Computed values

1. In3Ga3Al2P8 in Pmm2, #25, neutral Al vacancy (site 1 of 2), 64-atom supercell, referenced to the pure elements: r2SCAN meta-GGA formation energy 5.47 eV